Formula & Symmetry & System & Theory & Remark & Result \\
\hline
bare RuAl(110) & - & C atom (in C4H4S; bonded to H and 2 C, and to Ru of the surface) of reacted thiophene (rearranged), coverage 1.00 per nm² & RPBE ΔSCF on r2SCAN+rVV10 geometries & not checked against measurements; other products may be lower & core-level C 1s binding-energy shift (relative to C bonded to H and 2 C in gaseous thiophene, after adding the adsorbate-free surface's work function) -1.41 eV \\
the gas-phase dissociative ionization e⁻ + ScCp2 → ScCp⁺ + Cp + 2 e⁻ & - & - & B2GP-PLYP-D3(BJ)//ωB97X-D3(BJ) & not checked against measurements & thermodynamic threshold (T = 0 K) 10.11 eV \\
orthorhombic PtSi & Pnma & r2SCAN structure, axes b < a < c & r2SCAN & the lattice has imaginary phonons at 295 K in one or more functionals & resistivity–mean free path product for transport along a, constant-λ approximation 15.3 ×10⁻¹⁶ Ω m²; b-axis ρ₀λ figure of merit in the constant-mean-free-path approximation 17.1 ×10⁻¹⁶ Ω m²; ρλ along the c axis at constant λ 18.8 ×10⁻¹⁶ Ω m²; resistivity × mean free path (constant MFP, based on direction-averaged conductivity) 16.9 ×10⁻¹⁶ Ω m² \\
HfZrO4 & Pc & F on O's site, an ordered alloy, in its lowest form at each charge & DD-r2SCAN & the supercell may bias an open shell's anisotropy; not checked against measurements & lowest principal value of the force dipole tensor at defect charge q = 0 (positive when it dilates the crystal) 1.0 eV; second-largest principal component of the elastic dipole tensor for charge state 0 (positive if the defect expands the lattice) 3.6 eV; maximum eigenvalue of the elastic dipole tensor P$_{ij}$ for q = 0 (positive = expansive) 8.8 eV \\